Calculated properties

At the r²SCAN level, Cu5O2(PO4)2 [P-1] shows a computed smallest valence-to-conduction band separation at the same k-point of 1.10 eV.
According to r2SCAN0, B1 H1 O2 [Cc, no. 9] has a computed smallest valence-to-conduction band separation at the same k-point of 10.53 eV, a crystal density of 2.67 g/cm³ and a decomposition energy ΔEd (compound minus competing phases) of 58 meV per atom. When B1 H1 O2 (cubic, P-43n) is measured, the density is 2.487 g/cm³ (single crystal).
According to HSE06, Cu1 K1 Te2 Zn1 [I-4m2, no. 119] has a computed smallest valence-to-conduction band separation at the same k-point of 1.93 eV.
According to r2SCAN+U, Li1 O5 V2 [Cm, no. 8] has a computed smallest valence-to-conduction band separation at the same k-point of 0.92 eV.
According to HSE06, B2 Mg3 N4 [Ccce, no. 68] has a computed smallest valence-to-conduction band separation at the same k-point of 4.28 eV.
At the r2SCAN+U level, Co1 Na1 O6 Ti2 [Cm, no. 8] (ISPIN = 1) shows a computed smallest valence-to-conduction band separation at the same k-point of 3.12 eV.
At the PBE level, Cu1 O6 Sr2 Ta1 [Fm-3m, no. 225] shows a computed smallest valence-to-conduction band separation at the same k-point of 0.74 eV.
According to HSEsol, Bi1 Cl6 Na1 Rb2 [Fm-3m, no. 225] has a computed smallest valence-to-conduction band separation at the same k-point of 4.81 eV, a computed energy gap including spin-orbit interaction of 3.71 eV, a crystal density of 3.32 g/cm³ and a decomposition energy ΔEd (compound minus competing phases) of 27 meV per atom.